{"compound": "strontium gold antimonide SrAu4Sb", "space_group": "F-43m, #216", "system": "neutral antisite strontium on the antimony sublattice, 24 atoms/cell", "method": "OFR2", "density of states within about 0.4 eV of the Fermi level [states/eV per atom]": 0.251}
{"compound": "W2Mo2Se5Te3", "space_group": "Pm, #6", "system": "neutral antisite molybdenum on the tungsten sublattice (next to 5 Se and 1 Te), 24 atoms/cell", "method": "rev-vdW-DF2", "theoretical widest gap near the Fermi level [eV]": 0.754, "theoretical gap between filled and empty levels [eV]": 0.754}
{"compound": "intermetallic IrCo4Ni3", "space_group": "P3m1, #156", "system": "(11-20) facet, film thickness 3.8 Å", "method": "DFT-HSE06", "theoretical band gap [eV]": 0.00}
{"compound": "Au3Sn2Ge2", "space_group": "C2/m", "system": "(001) surface, 18.7 Å film", "method": "DFT-PBEsol", "density of states within about 0.2 eV of the Fermi level [states/eV per atom]": 0.387}